First-principles data

InP [F-43m], ordered alloy with Ga on 1 of 4 In sites, neutral In3GaP4 cell of symmetry P-43m, in shear on (111) along [11-2], other stresses relaxed by r²SCAN => In-P bond length (most elongated bond of this type) under a shear strain of 0% 2.547 Å, In-P bond length (most elongated bond of this type) under a shear strain of 1.4% 2.551 Å, In-P bond length (most elongated bond of this type) under a shear strain of 3.5% 2.555 Å, In-P bond length (most elongated bond of this type) under a shear strain of 7% 2.564 Å, In-P bond length (most elongated bond of this type) under a shear strain of 10.5% 2.572 Å, In-P bond length (most elongated bond of this type) under a shear strain of 14% 2.580 Å